{"compound": "monoclinic Ca₄ClF₇", "space_group": "Pm", "method": "BLYP+D3", "average volume per atom [A^3/atom]": 15.6}
{"compound": "monoclinic AlNbO₄", "space_group": "P2/c", "system": "ε_biax = +1% in the (100) plane", "method": "DFT (LDA)", "average volume per atom [A^3/atom]": 10.0}
{"compound": "trigonal ZnCd₃S₃Se", "space_group": "P3m1", "system": "at 1 GPa", "method": "r2SCAN+D4", "average volume per atom [A^3/atom]": 24.0}
{"compound": "ZrPdNiGe", "space_group": "F-43m", "method": "DFT-HSE06", "average volume per atom [A^3/atom]": 15.2}
{"compound": "orthorhombic Al₄PAs₃", "space_group": "Amm2", "system": "at 4 GPa", "method": "DFT-r2SCAN", "average volume per atom [A^3/atom]": 21.3}
{"compound": "rhombohedral Ba₃Sc₄O₉", "space_group": "R3̄", "system": "ε_biax = +4.5% in the (112̄0) plane", "method": "rigid-ion Morse (force field)", "average volume per atom [A^3/atom]": 15.5}
{"compound": "rhombohedral HfNb₄", "space_group": "R3̄m", "method": "HSE12", "average volume per atom [A^3/atom]": 18.7}
{"compound": "rhombohedral Ca₂LaTaO₆", "space_group": "R3̄", "method": "DFT-PBEsol", "average volume per atom [A^3/atom]": 14.2}